We ran HSE06 ΔSCF on r²SCAN+rVV10 geometries on an Al atom (in C2H5Al; bonded to C, and to 3 O of the surface) of the adsorbed product of the step O-H* + O-AlEt2* → (O)2AlEt* + C2H6 (earlier: AlEt3 monomer binds at O-H and loses Et as C2H6) on hydroxylated (0001) surface of α-Al$_{2}$O$_{3}$ with a bridging OH density of 15.3 nm⁻² (adsorbed at an areal density of 0.73/nm²) (remark: its lab check passed, but had no case like this; the product may have lower forms) and found that its Al 2p3/2 chemical shift referenced to the substrate's own Al 2p3/2 line is -0.34 eV.